{"compound": "baddeleyite (ZrO₂)", "system": "pair made of an Al-for-Zr substitution and interstitial H (Al_Zr–Hᵢ), charge -1, spin 1/2, about C1 symmetry, nucleus: Zr with 7 O at 2.05 to 2.30 Å, 5.79 Å from the atom with the most spin", "method": "r2SCAN on HSE06 geometries", "remark": "not checked against measurements; this charge is never the stable one", "quadrupolar coupling constant of ⁹¹Zr [MHz]": -24.4}